{"compound": "ordered PdTe0.5Se1.5", "space_group": "Pc, no. 7", "system": "ε_biax = -1.5% in the (010) plane", "method": "EV93", "computed band gap [eV]": 0.00}
{"compound": "Ni4Rh5Cu", "space_group": "P4/mmm, no. 123", "system": "cell parameters taken from Ni4Pt5Cu", "method": "HSE06", "computed band gap [eV]": 0.00}
{"compound": "copper fluorosilicate", "space_group": "P-31c, no. 163", "method": "r2SCAN", "computed band gap [eV]": 0.00}
{"compound": "C46H26Br6N8O12", "space_group": "P-1, no. 2", "system": "at 3 gigapascals", "method": "HSE06+D3(BJ)", "computed band gap [eV]": 2.15}
{"compound": "ordered Cd0.125Hg0.375Zn0.5Te", "space_group": "P3m1, no. 156", "method": "r2SCAN", "computed band gap [eV]": 0.37}
{"compound": "ordered W0.25Mo0.75Se2", "space_group": "P-6m2, no. 187", "system": "ε_biax = -2% in the (0001) plane", "method": "r2SCAN", "computed band gap [eV]": 1.12}
{"compound": "In2Al4As3P3", "space_group": "P3m1, no. 156", "method": "r2SCANh", "computed band gap [eV]": 1.62}
{"compound": "ZrSnSe2Te2", "space_group": "P-3m1, no. 164", "system": "+3% equibiaxial strain in (0001), other strain components zero", "method": "r2SCAN+rVV10", "computed band gap [eV]": 0.00}
{"compound": "ordered PbSn2ZnSe0.5S3.5", "space_group": "P1, no. 1", "method": "HSE06", "computed band gap [eV]": 1.59}
{"compound": "CsYMnCl6", "space_group": "P-31m", "method": "DD-r2SCANH", "computed band gap [eV]": 4.78}
{"compound": "MgCd4Zn2Te7", "space_group": "Imm2, no. 44", "system": "under uniaxial strain of +2% in the [100] direction", "method": "HSE06", "computed band gap [eV]": 1.76}
{"compound": "Ag7Cu", "space_group": "R-3m, no. 166", "system": "ε_biax = -1% in the (0001) plane", "method": "N12", "computed band gap [eV]": 0.00}